Computed values

HSE06 with spin-orbit coupling gives SrPb2As2 (R-3m) a band gap by HSE06 with spin-orbit coupling of 0.19 eV and an inversion energy by HSE06 (negative if inverted) of -0.29 eV.

HSE06 with spin-orbit coupling predicts that Tl4CdTe3 (I4/mcm) has a band gap by HSE06 with spin-orbit coupling of 0.06 eV, an inversion energy by HSE06 (negative if inverted) of -1.07 eV and a topological band gap by HSE06 of 0.06 eV.

HSE06 with spin-orbit coupling gives SrPb2Sb2 (P-3m1) a band gap by HSE06 with spin-orbit coupling of 0.11 eV, an inversion energy by HSE06 (negative if inverted) of -0.15 eV and a topological band gap by HSE06 of 0.11 eV.

HSE06 with spin-orbit coupling predicts that Tl4HgTe3 (I4/mcm) has a band gap by HSE06 with spin-orbit coupling of 0.00 eV, an inversion energy by HSE06 (negative if inverted) of -0.76 eV and a topological band gap by HSE06 of 0.00 eV.

HSE06 with spin-orbit coupling gives Sn2Sb2PoTe4 (P-3m1) a band gap by HSE06 with spin-orbit coupling of 0.13 eV, an inversion energy by HSE06 (negative if inverted) of -0.22 eV and a topological band gap by HSE06 of 0.13 eV.

HSE06 with spin-orbit coupling predicts that Li2NiAt6 (P-31m) has a band gap by HSE06 with spin-orbit coupling of 0.00 eV and an inversion energy by HSE06 (negative if inverted) of -0.14 eV.

HSE06 with spin-orbit coupling predicts that Na2HgPb (Cmcm) has a band gap by HSE06 with spin-orbit coupling of 0.00 eV, an inversion energy by HSE06 (negative if inverted) of -0.17 eV and a topological band gap by HSE06 of 0.00 eV.

HSE06 with spin-orbit coupling predicts that ThPo2 (Pnma) has a band gap by HSE06 with spin-orbit coupling of 0.00 eV, an inversion energy by HSE06 (negative if inverted) of 0.58 eV and a topological band gap by HSE06 of 0.00 eV.